DFT results

Pb5Bi4 (C2/m), (13-2) surface by r2SCAN+rVV10 → surface energy 0.4 J/m²
BeSnAsP (Cc), (11-1) surface by r2SCAN+rVV10 (remark: may be polar) → surface energy 1.2 J/m²